First-principles data

| Compound | Space group | System | Functional | Remark | Result |
|---|---|---|---|---|---|
| As2Se3 | C2/m | interstitial Ta | DD-RSH-CAM | a lower state may be missing; the guest may have taken a host atom's site; spin-orbit coupling matters here, and is left out; less sure for a partly filled d or f shell; this method missed its lab check | (−1/+3) charge transition level above the VBM 0.68 eV; (−1/+3) charge transition level below the CBM 0.26 eV |
| Si-N bond-breaking reaction in wet etching of silicon nitride by aqueous HF plus H₃O⁺ (cluster model Si(OH)₃-NH₂) | - | associative reaction path, 1 M etchant as a preformed complex, 3 added explicit waters | LC-ωPBE-D3(BJ)/SMD//B3LYP-D4 | this method missed its lab check; the change with temperature is unreliable; ωB97M-V's Si-N barriers are far below those from measured etch rates | log₁₀(k_TST/s⁻¹) per bond (80 °C, [preassociated etchant] = 1 M) 8.2 |
| indium gallium oxide (amorphous, 2 In per 1 Ga) | - | O atom (bonded to 2 In and 2 Ga at 2.03 to 2.21 Å), quenched, defect-free, sample ID 2 | r2SCAN with semicore states | such values missed their lab check; a learned potential made the glass; the sign means little, as η is near 1 | ¹⁷O quadrupole coupling constant (C_Q) -2.94 MHz |
| aqueous [In(NH2OH)2(H2O)4]³⁺ | - | octahedral, singlet, ligand bound by 2 O on N, protonated at amine N ×2; ligand, in any protonation state: hydroxylamine | B3LYP-D4/C-PCM with no outer waters | - | internuclear distance between the most positively charged H and the O bonded to it 0.974 Å; zero-point vibrational energy (ZPVE) 491.5 kJ/mol; indium coordination number (CN) 6 |
| gas-phase reaction MoF2 → MoF + F | - | - | r2SCAN-D4//PBE0-D3(BJ) | - | enthalpy of bond dissociation at 298 K 508.6 kJ/mol |
| single Ru atom adsorbed on the Ta(110) surface at a biaxial tensile strain of 3% | - | - | r2SCAN+rVV10 | - | distance to the closest Ta atom at the transition state for the easiest surface hop 2.36 Å; perpendicular height at the transition state for the most favourable hop, referenced to the clean surface's highest atom 1.76 Å; Bader charge at the saddle point of the lowest-barrier hop -0.93 e; abs(μ_spin) on the adatom (Hirshfeld, easiest-hop saddle) 0.00 μB |
| LuCu₄Al₈ intermetallic | No. 139 | cell and coordinates from the r²SCAN meta-GGA | LAK + Boltzmann transport with a constant mean free path | the same calculation in r2SCAN missed its lab check | Hall carrier concentration n_H at 295 K (from the magnitude of the mean R_H) 6.39 ×10²² cm⁻³; Hall mobility μ_H at 295 K per nanometer of mean free path 0.566 cm²/(V s) |
| reaction Rh(CH2CHCHCH2)(Cp)* → Rh(CH2CHCHCH2)* + (Cp)* on Rh(111) | - | - | harmonic transition-state theory on RPBE//rev-vdW-DF2 | the saddle has no imaginary mode on a rigid slab | log₁₀ of the forward rate constant k_f (s⁻¹) at 200 °C 12.6; log₁₀ of the forward rate constant k_f (s⁻¹) at 300 °C 12.6; log₁₀ of the forward rate constant k_f (s⁻¹) at 400 °C 12.5; log10 of the reverse reaction rate per site in s⁻¹ at unit coverages and 300 °C 8.4; log10 γ at 300 °C, γ = reaction probability per gas-surface collision -0.3 |